Compound  Case  Functional  Remark  Result
clean W(110)  reaction [C2H5O]* + MoF6 → F* + [C2H5O]MoF5 at a full inhibitor layer of ethanol (bound by EtOH → C2H5O* + ½ H2; 6.7 per nm²), 1.48 nm² surface unit cell, gas-phase pressure of 10 Pa  transition-state theory on rev-vdW-DF2//r2SCAN+rVV10  not checked against measurements; from a constrained structure, not a true saddle; the adsorbed precursor is ionized, so this holds only at about one per cell; the top may be a constrained point on the way into the layer; with estimated vibrations  log10 of the net rate per site in s⁻¹, ignoring competing reactions (250 °C) -4.0; log10 of the net rate per site in s⁻¹, ignoring competing reactions (400 °C) -1.0; log10 of the net rate per site in s⁻¹, ignoring competing reactions (550 °C) -0.5
clean TiN(100)  reaction SiMe2(nOct)(NMe2) → C12H28NSi* + H* (by C-H scission, on the surface's metal atoms; SiMe2(nOct)(NMe2) = (dimethylamino)dimethyl(octyl)silane), simulation cell cross-section 1.78 nm²  RPBE//r2SCAN+rVV10  not checked against measurements  reaction energy (from the separated reactants to the adsorbed products) 2.14 eV
Si0.5Ge0.5(100)-(2×1), with one Cl on each dimer atom  SiH3Cl adsorbed, 1.22 nm² cell, gas at 10 Pa  transition-state theory on rev-vdW-DF2//r2SCAN+rVV10  not checked against measurements; one random arrangement of the alloy  log10 of the equilibrium fractional coverage by the intact molecule, ignoring reactions (250 °C) -9.5
bare Cu(110)  reaction C5H14NSi* → CH2* + C4H12NSi* at a full inhibitor layer of (dimethylamino)trimethylsilane (bound by SiMe3(NMe2) → SiC5H14N* + ½ H2; 1.9 per nm²), 1.08 nm² cell  RPBE//r2SCAN+rVV10  r2SCAN+rVV10 missed its lab check on layers' densities and losses; the saddle may be that of another motion  activation barrier 1.51 eV
clean Ru(0001)  tetrakis(dimethylamido)hafnium adsorbed on a full inhibitor layer of 1,2-ethanedithiol (bound by ethanedithiol → C2H5S2* + ½ H2; 3.2 per nm²), less one molecule per cell,, simulation cell cross-section 1.57 nm²  rev-vdW-DF2//r2SCAN+rVV10  not checked against measurements  molecular adsorption energy (negative if bound) -0.96 eV
Ge(100)-(2×1) with H-Ge-Ge-H surface dimers (one H per dimer atom)  reaction Ge-H* + SiCl4 → Ge-SiCl3* + HCl, 1.28 nm² surface unit cell, gas-phase pressure of 10 Pa  transition-state theory on rev-vdW-DF2//r2SCAN+rVV10  this method missed its lab check on sticking probabilities; with estimated vibrations  log10 of the net rate per site in s⁻¹, ignoring competing reactions (150 °C) -15.4; log10 of the net rate per site in s⁻¹, ignoring competing reactions (250 °C) -12.4; log10 of the net rate per site in s⁻¹, ignoring competing reactions (350 °C) -10.3; log10 of the net rate per site in s⁻¹, ignoring competing reactions (450 °C) -8.8
a-SiO₂ slab with 4.1 surface OH per nm²  reaction O-H* + MoO2Cl2 → O-MoO2Cl* + HCl at a full inhibitor layer of phenylphosphonic acid (bound by PhPO3H2 + OH* → PC6H6O3* + H2O; 3.4 per nm²), simulation cell cross-section 1.45 nm²  r2SCAN+rVV10  a surface atom is drawn up, over an unknown barrier; an unconfirmed saddle; one patch of a glass that a learned potential made; the slab has a lower form  Bader charge of the reacting O atom at the transition state -1.42 e; Bader charge of the reacting H atom at the transition state 0.60 e; Bader charge of the reacting Mo atom at the transition state 2.59 e; Bader charge of the reacting Cl atom at the transition state -0.73 e
bare cubic-phase TaN(100) with a distortion  reaction [C2H3O2]* + Ta(NMe2)5 → NMe2* + [C2H3O2]Ta(NMe2)4* (Ta(NMe2)5 = pentakis(dimethylamido)tantalum) at a full inhibitor layer of acetic acid (bound by AcOH → C2H3O2* + ½ H2; 5.2 per nm²), 1.54 nm² surface unit cell, gas-phase pressure of 10 Pa  transition-state theory on optB88-vdW//r2SCAN+rVV10  not checked against measurements; a structure isn't fully relaxed; from a constrained structure, not a true saddle; its electronic state is in doubt; the final products' energy is unknown; the ideal slab's distortion is peculiar to this cell; with estimated vibrations  log10 of the net rate per site in s⁻¹, ignoring competing reactions (150 °C) -44.4; log10 of the net rate per site in s⁻¹, ignoring competing reactions (250 °C) -37.0; log10 of the net rate per site in s⁻¹, ignoring competing reactions (350 °C) -31.9